{"formula": "GaAl4Sb5", "sg": "R3m", "xc": "GGA-PBEsol", "volume [Å³ per atom]": 29.1}
{"formula": "tetragonal PdPt₅Fe₂", "sg": "I4/mmm", "xc": "PET-OMat-S (machine-learned potential)", "remark": "not the ground state", "lowest optical phonon at the zone centre (negative if imaginary) [cm⁻¹]": 53.10}
{"formula": "monoclinic AuPS₂", "sg": "Pm", "case": "(100) plane strained biaxially by +2%", "xc": "HSE06+D3", "remark": "without LO-TO splitting", "top optical phonon [cm⁻¹]": 600}
{"formula": "CaIn2O4", "sg": "Cmcm", "xc": "r2SCANh", "volume [Å³ per atom]": 12.5}
{"formula": "wurtzite gallium arsenide", "sg": "P6₃mc", "measured": "GaAs (phase not stated): band gap 1.42 eV (298 K, direct, intrinsic)", "xc": "HISS", "calculated band gap [eV]": 1.76}
{"formula": "orthorhombic Ga₃BP₃Sb", "sg": "Amm2", "xc": "r2SCAN0", "calculated band gap [eV]": 2.34}
{"formula": "monoclinic SrTlClBr₂", "sg": "P2₁/m", "xc": "GGA-PBEsol", "hole mass (harmonic mean over directions) [m_e]": 1.586, "shear modulus (Hill average) [GPa]": 6.67, "Young's modulus (Hill average) [GPa]": 17.81, "highest zone-centre vibration of the computed cell [cm⁻¹]": 186.5, "Poisson's ratio (Hill average)": 0.335, "longitudinal speed of sound in a polycrystal [km/s]": 2.361}
{"formula": "cubic LuCu₄In", "sg": "F4̄3m", "case": "(001) plane strained biaxially by +3.6%", "xc": "r²SCAN", "calculated band gap [eV]": 0.00}
{"formula": "monoclinic ordered In₀.₂₅Ga₀.₇₅Te₀.₂₅Se₀.₂₅S₀.₅", "sg": "Cm", "xc": "HSE06+D3(BJ)", "mean electron mass [electron masses]": 0.19}
{"formula": "rhombohedral ordered In₀.₄Ga₀.₆Sb₀.₂As₀.₈", "sg": "R3m", "xc": "HSEsol", "volume [Å³ per atom]": 25.6}
{"formula": "tetragonal MgPt₂Al", "sg": "I4/mmm", "xc": "r²SCAN", "energy of formation [eV per atom]": -0.99}
{"formula": "In3Ga2P2Sb3", "sg": "C2", "case": "+1.6% biaxial strain in the (010) plane", "xc": "r²SCAN", "remark": "without LO-TO splitting", "top optical phonon [cm⁻¹]": 324}